P at the Σ3 (111)[1-10] symmetric tilt grain boundary in bcc Mo (interstitial, 1.45 solute atoms per nm²) was studied in PBEsol + Landauer transport (remark: the same calculation in r2SCAN missed its lab check on pure metals' clean boundaries; may not be converged), where its change in specific resistance relative to the clean grain boundary equals 0.027 fΩ m², its area-specific resistance equals 0.799 fΩ m², its mean electron reflectance equals 50.0 % and its Landauer conductance per unit area equals 0.6262 ×10¹⁵ S/m².